Simulation summary

formula & symmetry & method & remark & result \\
\hline
Mg5Se3 & I4/mmm & r²SCAN+rVV10 & - & volume 22 Å³ per atom \\
FeGa2Sn & P-1 & r2SCAN meta-GGA & the magnetic order is undecided & largest local moment 2.78 μ_B; volume magnetization μ0M 0.36 T; magnitude of the spin polarization at the Fermi level 18 %; ferromagnetic stabilization energy relative to the lowest competing magnetic order 2 meV per magnetic atom \\
Fe2CrO6 & R3m & r²SCAN+U & - & ρ_calc 3.66 g cm⁻³; energy above the lowest-energy combination of other phases 87 meV/atom \\
MoCu6 & R-3 & r2SCAN meta-GGA & - & largest local moment 0.40 μ_B; volume magnetization μ0M 0.08 T; magnitude of the spin polarization at the Fermi level 20 %; ferromagnetic stabilization energy relative to the lowest competing magnetic order 8 meV per magnetic atom \\